Simulation summary

compound & space group & method & remark & result \\
\hline
Mg$_{15}$In$_{4}$Sn & #123 & DFT (r2SCAN) & - & Sn 5p PDOS per atom integrated over occupied states 4.2; Sn 5p-band center vs. E$_{F}$ (occupied states) -2.75 eV \\
La$_{6}$MgAl$_{5}$ & #65 & DFT (r2SCAN) & - & ratio of absorption cross-section to particle volume for a small sphere suspended in water at wavelengths of 400 to 700 nm 13 μm²/μm³; ratio of absorption cross-section to particle volume for a small sphere suspended in water at wavelengths of 700 to 1350 nm 3.4 μm²/μm³ \\
Li$_{8}$Mn$_{2}$Pa$_{2}$O$_{11}$ & #1 & r2SCAN+U & - & electron density-of-states effective mass 2.4 m_e; N$_{c}$ at 300 K 9.4e+19 cm^-3; spacing of the two lowest conduction bands in the spin channel of the CBM 0.37 eV; exchange splitting between the conduction band minima of the two spin channels 0.14 eV; hole eff. mass 6.8 m_e; hole density-of-states effective mass 4.5 m_e \\
CuAl$_{3}$ & #86 & DFT (r2SCAN) & - & reflectance at 450 nm 82 %; reflectance at 550 nm 80 %; reflectance at 633 nm 79 %; reflectance at 650 nm 79 % \\
Fe$_{4}$S$_{5}$ & #85 & r2SCAN+rVV10 & - & mean Bader charge on iron atoms 1.01 e; mean Bader charge on sulfur atoms -0.81 e \\
K$_{2}$BiInO$_{4}$ & #10 & DFT (r2SCAN) & - & computed direct gap E$_{g}$^dir 2.67 eV; bandgap calculated with spin–orbit coupling (SOC) 1.74 eV \\
La$_{2}$Pt$_{4}$AlGe$_{3}$ & #115 & DFT (r2SCAN) & - & Al 3p PDOS per atom integrated over occupied states 2.0; Al 3p-band center vs. E$_{F}$ (occupied states) -3.38 eV; Ge 4s PDOS per atom integrated over occupied states 1.4; Ge 4s-band center vs. E$_{F}$ (occupied states) -9.28 eV; Ge 4p PDOS per atom integrated over occupied states 2.8; Ge 4p-band center vs. E$_{F}$ (occupied states) -3.78 eV \\
Ta$_{5}$Nb & #65 & DFT (r2SCAN) & - & bandgap calculated with spin–orbit coupling (SOC) 0.00 eV \\
Hf3Cu4Si6 & I4/mmm & DFT (r2SCAN) & - & Hf 5d PDOS at E$_{F}$ (states/eV/Hf atom) 0.40; Cu 3d PDOS at E$_{F}$ (states/eV/Cu atom) 0.064; Si 3p PDOS at E$_{F}$ (states/eV/Si atom) 0.16 \\
SrCuAgAs$_{2}$ & #129 & DFT (r2SCAN) & - & Sr 4d PDOS at E$_{F}$ (states/eV/Sr atom) 0.13; Cu 3d PDOS at E$_{F}$ (states/eV/Cu atom) 0.18; Ag 4d PDOS at E$_{F}$ (states/eV/Ag atom) 0.078; As 4s PDOS at E$_{F}$ (states/eV/As atom) 0.026; As 4p PDOS at E$_{F}$ (states/eV/As atom) 0.42 \\
Ag3Au2Ga & Pmm2 & DFT (r2SCAN) & - & density of states at the Fermi level 0.25 per eV per atom \\
Ca$_{2}$LaBiN & #123 & r2SCAN+rVV10 & metallic, and in good metals electrons carry most of the heat & Pugh's ductility index (B/G) 1.53; P-wave velocity V$_{P}$ 4.53 km s⁻¹; shear wave velocity 2.68 km s⁻¹; average speed of sound 2.97 km s⁻¹; Debye temp. 305 K; minimum lattice thermal conductivity 0.65 W/(m K) \\